Simulation summary

At the rev-vdW-DF2 level, cyclo[CH₂CH₂CH₂CHCH]* → cyclo[CH₂CH₂CHCHCH]* + H* on Rh(211) (remark: this method missed its lab check) shows an activation energy (Ea) relative to the adsorbed reactant state of 0.23 eV and an apparent activation energy relative to the gas-phase reactant of -1.65 eV. According to scalar-relativistic CCSD(T), an isolated neutral S–Pd atom pair (lowest electronic state found, relative to the separate atoms) (remark: not checked against measurements) has an interaction energy ΔE_int at 0.25 Å of 7921.2 eV, an interaction energy ΔE_int at 0.3 Å of 5255.5 eV, an interaction energy ΔE_int at 0.35 Å of 3653.5 eV, an interaction energy ΔE_int at 0.4 Å of 2552.2 eV, an interaction energy ΔE_int at 0.45 Å of 1825.4 eV and an interaction energy ΔE_int at 0.5 Å of 1341.3 eV. At the HSE06 hybrid DFT level, the O vacancy in W(110)/m-HfO₂(010)/W(110) with Δn_O = +5.6 nm⁻² (3.9 Å from the electrode's outer plane at interface 1, in the monoclinic HfO2, at a site bonded to 3 Hf, 9.4×10¹³ per cm²) (remark: one site in one model) shows a Bader electron transfer from the defect to the electrode of 0.97 and a shortest distance between Hf atoms across the vacancy of 3.79 Å. According to RPBE, Cl at an interstitial site in Ni in #225 (ferromagnetic, under 1 bar of Cl2, if no compound forms) (remark: not checked against measurements) has a common logarithm of the equilibrium Cl-to-host atom ratio in solid solution at 100 °C of -68.8, a common logarithm of the equilibrium Cl-to-host atom ratio in solid solution at 400 °C of -40.3 and a common logarithm of the equilibrium Cl-to-host atom ratio in solid solution at 800 °C of -27.1.